[r2SCAN] amorphous multicomponent oxide with In, Ga and Zn cations in a mole ratio of 1:1:2, O atom (bonded to 1 In and 2 Ga; 3.48 Å from the defect) at an O vacancy (charge 0; the missing O was bonded to 2 Ga and 1 Zn; nearest metals Zn at 1.5 Å, Ga at 1.8 Å, Ga at 2.1 Å, Zn at 3.1 Å and Zn at 3.3 Å) (remark: not checked against measurements; a learned potential made the glass; includes a lasting rearrangement of the glass; with the core hole its sign may differ): O 1s binding energy shift without final-state effects, relative to the O average in the defect-free film = 0.18 eV, initial-state ΔBE(O 1s) vs. the same atom without the defect = -0.60 eV